Ge3Si4C3 (Cm), +0.5% biaxial strain in the (100) plane / HSE06 / N(E) within ~0.2 eV of E_F: 0.075 states/eV per atom / strain-induced change in total energy: 0.570 meV/atom / average in-plane stress (tensile positive): 1.139 GPa
SnPd₄In (Cmmm, No. 65) / OFR2 / cell volume per atom: 16.4 Å3/atom
In₅Ga₃P₄As₄ (Cm, No. 8), +1% biaxial strain in the (010) plane / HSE06 / cell volume per atom: 25.3 Å3/atom
Os₂Fe₄GaSn (Amm2, No. 38) / PBEsol / magnetic moment per atom: 1.20 μB/atom
NbTiSnS₆ (P3m1, No. 156) / HSE06 (remark: doubtful: it includes the strain energy of another functional's geometry) / formation enthalpy: -0.94 eV atom⁻¹
BaSrZr₂O₆ (Amm2, No. 38) / PBEsol (remark: doubtful) / harmonic mean of the directional hole effective masses: 1.310 m_e
Ru₄Au₅ (I4/mmm, No. 139) / SevenNet-l3i5 (machine-learned potential) / bulk modulus: 161 GPa
In₂GaAlN₄ (Imm2, No. 44) / GLLB-SC / harmonic mean of the directional hole effective masses: 0.804 m_e
TiBi (P6₃/mmc, No. 194), started as P63/mmc / PBEsol / N(E) within ~0.2 eV of E_F: 0.833 states/eV per atom / energy relative to the CsCl-type phase: -80.19 meV/atom
Sn₃PbO₈ (Pm, No. 6), +2% biaxial strain in the (001) plane / PBEsol / cell volume per atom: 12.2 Å3/atom
C₃H₆O (P2₁/c, No. 14), at 3 GPa / LDA / electron band mass: 2.57 m_e
SrAuAl₂Ge (I4mm, No. 107), at 1.5 GPa / r2SCAN / relative volume change: -1.855 %
Sc₃VRu₄ (R3̄m, No. 166), -0.75% biaxial strain in the (0001) plane / r2SCAN / N(E) within ~0.2 eV of E_F: 0.518 states/eV per atom / strain-induced change in total energy: 1.475 meV/atom / average in-plane stress (tensile positive): -2.049 GPa
YZnSn (P63/mmc), -0.5% biaxial strain in the (0001) plane / r2SCAN / lattice parameter a: 4.530 Å / density: 6.715 g/cc / average nearest-neighbor distance ⟨d_NN⟩: 2.821 Å
RnF₃ (P2₁/c, No. 14) / HSE06+D3 / density: 5.688 g/cc / average nearest-neighbor distance ⟨d_NN⟩: 2.036 Å / lattice parameter a: 6.814 Å / b: 7.453 Å / c-axis lattice parameter: 6.426 Å / angle β between the conventional lattice vectors a and c: 93.10 °
In₄GaAsSb₄ (Imm2, No. 44) / PBEsol / formation enthalpy: -0.09 eV atom⁻¹